Simulation summary

Crystal	Space group	Theory	Remark	Result
titanium ditelluride/single-layer MoSi2N4	-	r2SCAN+rVV10 with HSE06 band edges	this method failed a lab check: a barrier's change between two contacts, against spectra	ΦBn 1.37 eV; ΦBp 1.01 eV
PtSn3O8	P2/m	HSE	-	calculated VBM–CBM gap 2.5 eV